crystal & system & functional & remark & segregation energy from an interstitial site in bulk TaN (negative if bound) [eV] \\
\hline
interstitial Al at the (11-21) twin boundary in WC-type TaN & most stable interstitial site that displaces no host atom, one solute atom per 0.66 nm² & DFT (r2SCAN) & not checked against measurements & -5.44 \\